Computed values

Q: What does HSE03 give for the (110) facet of tetragonal Ag2InY3 (P4/mmm, tetragonal) (5.1-Å-thick slab)?
A: The work function φ is 3.38 eV.

Task: estimate the HSE06 result for the (100) facet of tetragonal LaMgSn (I4/mmm, tetragonal) (6.8-Å-thick slab).
Answer: work function φ 3.24 eV